Formula & Space group & System & measured & Functional & Remark & Enthalpy of formation [eV atom⁻¹] \\
\hline
S2 Se10 Sn4 Ta1 V1 & - & nanosheet & - & PET-OMat-S (machine-learned potential) & - & -0.47 \\
Hf1 Se8 Zr3 & P$\bar{3}$m1 & - & - & PET-OMAD-S+D3(BJ) (machine-learned potential) & - & -1.32 \\
MoSi2-type Ti$_2$Pd & - & - & - & PET-OMat-S (machine-learned potential) & - & -0.46 \\
O7 Sb2 Sn2 & Fd$\bar{3}$m & - & - & SevenNet-0 (machine-learned potential) & - & -1.40 \\
Ga1 O3 Y1 & R32 & - & - & MACE-MPA-0 (machine-learned potential) & - & -2.72 \\
Ca2 O6 Ti1 Zr1 & I4/m & - & - & DFT-PBEsol & doubtful: it includes the strain energy of another functional's geometry & -3.26 \\
PbSiGe2 & R3m & - & - & DFT (LDA) & doubtful: it includes the strain energy of another functional's geometry & 0.26 \\
As4 Ge3 O2 Ti1 & P1 & - & - & MACE-MPA-0 (machine-learned potential) & - & -0.60 \\
C1 Nb1 Ta1 & P3m1 & - & - & DFT-PBEsol & - & -0.61 \\
As2 Be1 Sn1 & R3m & - & - & PET-MAD-S 1.6 (machine-learned potential) & - & -0.18 \\
Bi1 Br5 Cl1 Cs2 In1 & I4mm & - & - & PET-OMat-S (machine-learned potential) & - & -1.38 \\
Co3 Mn1 Ni2 Pt2 & C2/m & - & - & SevenNet-0 (machine-learned potential) & - & -0.06 \\
O6 Sc1 Y3 & R3 & - & - & AM05 & - & -3.59 \\
W3S4Se2 & Cm & - & - & PET-MAD-S 1.6+D3(BJ) (machine-learned potential) & - & -0.89 \\
Si4 Ti1 V1 & Amm2 & - & - & PET-OMat-S (machine-learned potential) & - & -0.43 \\
Ag2 Cu2 O1 S1 & Cmm2 & - & - & DFT-PBE & - & -0.19 \\
Ge2 Si2 Ta1 W1 & C2/m & - & - & DFT-PBE & - & -0.19 \\
hafnium(III) nitride & P6$_3$/mmc & - & HfN (NaCl type, Fm-3m): formation enthalpy = -369.4 kJ/mol & PET-OMAD-S (machine-learned potential) & - & -1.91 \\
Hf3Zr2TiC3N3 & P31m & - & - & DFT-PBEsol & - & -1.30 \\
K2Sn2AsSb & P3m1 & - & - & MACE-MPA-0+D3(BJ) (machine-learned potential) & - & -0.39 \\
Co1 Ni2 Si6 & I4/mmm & - & - & PW91 & doubtful: it includes the strain energy of another functional's geometry & -0.36 \\
Cd2 Hg1 S2 Se1 & P3m1 & - & - & PBE+D4 & - & -0.49 \\
Ba4 Bi1 Sb1 & I4mm & - & - & DFT-PBEsol & - & -0.85 \\
Si1 Sn1 & Pmma & - & - & rSCAN & doubtful: it includes the strain energy of another functional's geometry & 0.16 \\
MoSeTe & P3m1 & sheet, 1 layer & - & DFT (LDA) & doubtful: it includes the strain energy of another functional's geometry & -0.43 \\
ScGa2AlN4 & P2/m & - & - & DFT-PBE & - & -0.71 \\
ScGa3In2N6 & Pm & - & - & RPBE & doubtful: it includes the strain energy of another functional's geometry & 0.02 \\
In3GaSe4 & P21/m & sheet, 1 layer & - & PBEsol+D3 & doubtful: it includes the strain energy of another functional's geometry & -0.43 \\
Pt1 S1 Se7 Sn3 & Cm & - & - & PET-OMat-S (machine-learned potential) & - & -0.37 \\
C4 Si1 Sn3 & P3m1 & - & - & DFT-PBEsol & - & 0.76 \\
half-Heusler TiNiSn & F-43m & - & - & DFT-PBEsol & - & -0.59 \\
Ca12 Ge3 O4 Si1 & Pmm2 & - & - & rSCAN & doubtful: it includes the strain energy of another functional's geometry & -1.72 \\